Computed values

Formula & Space group & Case & Theory & Magnetic moment per atom [Bohr magnetons per atom] \\
\hline
Cr4AuGeC2 & P-6m2 & (11-20) surface plane, 7.2 Å film & GGA-PBEsol & 0.5 \\
Fe2Sb3 & R-3c & (10-11) surface, 10.4 Å film & AM05 & 0.4 \\